{"compound": "Dy2Ir3Ge5", "space_group": "Ibam, No. 72", "method": "DFT (r2SCAN)", "Dy 5d partial density of states at the Fermi level per eV per Dy atom": 0.40, "Ir 5d partial density of states at the Fermi level per eV per Ir atom": 0.34, "Ge 4s partial density of states at the Fermi level per eV per Ge atom": 0.033, "Ge 4p partial density of states at the Fermi level per eV per Ge atom": 0.23}